- pristine α-Al2O3(0001), reaction Al(OCH3)2* + CH3OH(g) → Al(OCH3)3* + H* (on O) at a top Al atom (originally bonded to 3 O), A = 1.37 nm² per surface cell: HSE06-D3(BJ)//r2SCAN+rVV10 (remark: not checked against measurements) reaction energy of ligand uptake -2.35 eV